We ran r2SCAN on the (100) Mg2In5Bi surface (Pbam) (6.8 Å thick film) (remark: doubtful: the cells may differ in a second way, such as a distortion that only some of them made, so their differences needn't come from the stated change) and found that its work function is 4.10 eV.
We ran r2SCAN on the (11-20) Cu2Al3 surface (P-3m1) (4.1 Å thick film) and found that its density of states within about 0.2 eV of the Fermi level is 0.308 states/eV per atom.